First-principles data

Formula	Space group	Method	DOS near E_F (about ±0.4 eV) [states/eV per atom]
Si5C	P-4m2	LDA	0.059